orthorhombic AgCaSb in Pnma, (010)-oriented surface, 6.8 Å slab by r²SCAN -> ionization potential (IP) 4.28 eV
monoclinic SnZrSSe3 in Pm, 2D form, 2 layers thick by HSE06+D3 (remark: doubtful) -> ionization potential (IP) 6.52 eV
orthorhombic germanium monoxide (GeO) in Imm2, 2D form, 1L by MVS -> ionization potential (IP) 6.40 eV
trigonal SnHgS in P3m1, (11-20)-oriented surface, 9.9 Å slab by LAK -> ionization potential (IP) 4.93 eV
B3PAsSb in Cm, (010) surface, 3.4 Å film by PBEsol -> ionization potential (IP) 5.30 eV
RaPo3 in P4/mbm, (100) surface, 4.1 Å film by BEEF-vdW -> ionization potential (IP) 4.28 eV
tetragonal Ga2AgAsSe2 in I-4m2, (100)-oriented surface, 4.0 Å slab by PBEsol -> ionization potential (IP) 4.39 eV
monoclinic Fr5Br2I3 in C2/m, (110)-oriented surface, 20.3 Å slab by PBEsol -> ionization potential (IP) 5.14 eV
LuO2 in C2/m, (010) surface, 3.6 Å film by r²SCAN -> ionization potential (IP) 5.12 eV
orthorhombic HgCs2ClBr3 in Immm, (100)-oriented surface, 8.2 Å slab by HISS+SOC -> ionization potential (IP) 5.97 eV
ZrS2Br2, substitutional chlorine on the bromine site in a sheet, 25% Cl-doped by r²SCAN (remark: doubtful: the result may have an error that comes from the set-up or the analysis) -> ionization potential (IP) 6.45 eV
orthorhombic thallium fluoride (TlF) in Pmmn, (010)-oriented surface, 13.3 Å slab by r²SCAN -> ionization potential (IP) 5.56 eV